DFT results

We ran PBEsol+DMFT at 600 K with U = 6.6 eV, paramagnetic on galaxite (MnAl₂O₄) (u: 6.6, double counting: following, kelvin: 600) and found that its DMFT-calculated electronic gap of the paramagnet is 4.9 eV, its maximum single-axis long-lived local moment of the paramagnetic phase from DMFT is 4.8 μB and its maximum DMFT instantaneous local moment √⟨m_z²⟩ is 4.84 μB. We ran r2SCAN on Li₃Ni₂RuO₆ (No. 12) and found that its theoretical density is 5.19 g cm⁻³, its decomposition energy (negative if stable) is -8 meV/atom and its cohesive energy is 4.72 eV atom⁻¹. We ran r2SCAN on β-MgPd3 (Pm-3m) and found that its theoretical density is 9.39 g cm⁻³, its decomposition energy (negative if stable) is 8 meV/atom, its cohesive energy is 3.97 eV atom⁻¹ and its total DOS at the Fermi energy is 0.91 per eV per atom. We ran r2SCAN+U on NaCrVF6 (P312) and found that its formation energy is -3.02 eV atom⁻¹. We ran r2SCAN on CmW₄C₄ (No. 87) and found that its volume per atom is 12.7 Å³ per atom. We ran r2SCAN+U+rVV10 on RbNiWCl₆ (No. 187) and found that its net magnetic moment μ is 0.00 μB per atom. When CsRuCl3 (Pm-3m) is calculated with r2SCAN+rVV10, the net magnetic moment μ is 0.33 μB per atom. When GdPt₂In (No. 194) is calculated with r2SCAN, the theoretical density is 13.42 g cm⁻³, the decomposition energy (negative if stable) is -32 meV/atom, the cohesive energy is 5.48 eV atom⁻¹ and the total DOS at the Fermi energy is 0.48 per eV per atom. When CaNiSb (P213) is calculated with PBE, the volume per atom is 23.6 Å³ per atom. When Na₃SbTe₃ (No. 157) is calculated with r2SCAN+rVV10, the formation energy is -0.64 eV atom⁻¹. When Li4NCl (R-3m) is calculated with HSE06, the calculated minimum vertical gap between the valence and conduction bands is 3.09 eV, the theoretical density is 1.72 g cm⁻³ and the decomposition energy (negative if stable) is -8 meV/atom. When CuBe₃AlSe₅ (No. 1) is calculated with r2SCANh, the formation energy is -0.89 eV atom⁻¹.